alpha-quartz SiO2 (P3221), C on Si's site next to a vacancy of O, net spin 1 μB at charge -1 and 0 μB at charge -2 by r2SCAN meta-GGA (remark: it has rearranged away from the named sites; one charge would lose its carrier to a band; such values missed their lab check) => emission FWHM at 0 K for hole capture in charge state -2 0.62 eV
C (Fd-3m), W on C's site, net spin 2 μB at charge 0 and 1 μB at charge -1 by r2SCAN meta-GGA (remark: such values missed their lab check) => emission FWHM at 0 K for electron capture in charge state 0 0.11 eV, emission FWHM at 0 K for hole capture in charge state -1 0.12 eV
aluminium nitride, (V$_{Al}$ + C$_{N}$) complex, net magnetization 1 μB (q = +1), 0 μB (q = 0), metastable geometry for q = +1 by HSE06 hybrid DFT (remark: it has rearranged away from the named sites; one charge is never the lowest (negative U); the same atoms are lower as another defect; such values missed their lab check) => emission FWHM at 0 K for electron capture in charge state +1 0.57 eV, emission FWHM at 0 K for hole capture in charge state 0 0.47 eV
elemental silicon, (Cl$_{i}$ + Bi$_{Si}$) complex, spin magnetic moments of 1 and 0 μB in charge states +1 and 0, respectively by r2SCAN meta-GGA (remark: it has rearranged away from the named sites; one charge is never the lowest (negative U); the pair isn't bound at some charges; such values missed their lab check) => emission FWHM at 0 K for electron capture in charge state +1 0.06 eV, emission FWHM at 0 K for hole capture in charge state 0 0.06 eV
β-trisilicon tetranitride, (V$_{N}$ + Ti$_{Si}$) complex, N site surrounded by 3 Si atoms averaging 1.74 Å away, m$_{tot}$(q = -2) = 1 μB, m$_{tot}$(q = -3) = 2 μB by DD-r²SCAN (remark: the spin is unsure; such values missed their lab check) => emission FWHM at 0 K for hole capture in charge state -3 0.55 eV
wurtzite GaN (P63mc), Fe on Ga's site next to a vacancy of Ga, net spin 5 μB at charge -1 and 6 μB at charge -2 by HISS (remark: may be a broken-symmetry spin state; the spin is unsure; such values missed their lab check) => emission FWHM at 0 K for electron capture in charge state -1 0.42 eV, emission FWHM at 0 K for hole capture in charge state -2 0.41 eV
monoclinic zirconium oxide, N$_{O}$ defect, oxygen site having 4 zirconium neighbours, mean distance 2.21 Å, excess of spin-up over spin-down worth 1 μB at charge 0 and 0 μB at charge -1, charge 0 relaxed to a metastable form by HISS (remark: one charge is never the lowest (negative U); the host also self-traps holes; such values missed their lab check) => emission FWHM at 0 K for hole capture in charge state -1 0.56 eV
hexagonal lanthanum(III) oxide (P$\bar{3}$m1), Si$_{La}$ defect, spin magnetic moments of 0 and 1 μB in charge states +1 and 0, respectively by DD-r²SCAN (remark: one charge is never the lowest (negative U); depends on the cell's size; the host also self-traps holes; such values missed their lab check) => emission FWHM at 0 K for hole capture in charge state 0 0.47 eV
monoclinic hafnium dioxide, (V$_{O}$ + N$_{O}$) complex, O sites with 3 Hf ligands, mean bond length 2.08 Å, and 3 Hf ligands, mean bond length 2.08 Å, net spin moment 1 μB when the charge is +2 and 0 μB when it is +1, metastable geometry at charge +1 by HSE06 hybrid DFT (remark: one charge is never the lowest (negative U); the host also self-traps holes; such values missed their lab check) => emission FWHM at 0 K for hole capture in charge state +1 0.52 eV
sapphire (aluminium oxide), C$_{Al}$ defect, spin magnetic moments of 0 and 1 μB in charge states +1 and 0, respectively by DD-r²SCAN (remark: such values missed their lab check) => emission FWHM at 0 K for electron capture in charge state +1 0.83 eV, emission FWHM at 0 K for hole capture in charge state 0 1.03 eV
magnesium monoxide, Cr$_{Mg}$ defect, spin magnetic moments of 3 and 4 μB in charge states +1 and 0, respectively by HISS (remark: such values missed their lab check) => emission FWHM at 0 K for hole capture in charge state 0 0.80 eV
gallium monoarsenide, (V$_{Ga}$ + As$_{Ga}$) complex, spin magnetic moments of 0 and 1 μB in charge states -1 and -2, respectively by r2SCAN meta-GGA (remark: such values missed their lab check) => emission FWHM at 0 K for hole capture in charge state -2 0.12 eV